[r2SCAN] KPO₂F₂ (space group Pnma): ⟨V_Bader⟩(K) = 20.1 Å³, ⟨V_Bader⟩(P) = 2.9 Å³, ⟨V_Bader⟩(O) = 18.9 Å³, ⟨V_Bader⟩(F) = 15.8 Å³
[r2SCAN+rVV10] Cr₃VTe₈ (space group P1̄): ⟨V_Bader⟩(Cr) = 11.8 Å³, ⟨V_Bader⟩(V) = 11.3 Å³, ⟨V_Bader⟩(Te) = 34.1 Å³
[r2SCAN+U+rVV10] Sr₂NiBr₆ (space group P2₁/c): energy above the convex hull = 5 meV atom⁻¹, calculated density = 4.64 g cm⁻³
[r2SCAN] Y₂Rh₃Cu (space group R3̄m): worst-axis ρ0λ = 12.2 ×10⁻¹⁶ Ω m²
[r2SCAN] Y₃ScS₄ (space group Cmmm): plasma energy = 6.13 eV, Fermi velocity vF (rms) = 7.82 ×10⁵ m/s, ρ·λ = 10.8 ×10⁻¹⁶ Ω m², lowest plasma frequency ωp = 6.11 eV, maximum plasma energy ħω_p = 6.16 eV, ρ0λ along the best axis = 10.7 ×10⁻¹⁶ Ω m²
[r2SCAN] La₂Ru₂Cu (space group C2/c): interband ε2 averaged over 800–2500 nm = 44
[r2SCAN] Sr₁₀N₅BrCl₄ (space group R3̄m): V/N = 23.3 Å^3/atom
[r2SCAN] MgPd₈P₂ (space group C2/m): Vzz(Mg) = -0.31 ×10²¹ V/m², Mg quadrupolar asymmetry parameter ηQ = 0.95, magnitude of the Mg quadrupole coupling constant = 1.47 MHz, highest pure quadrupole resonance frequency of magnesium = 0.392 MHz, Vzz(P) = -1.82 ×10²¹ V/m², P quadrupolar asymmetry parameter ηQ = 0.75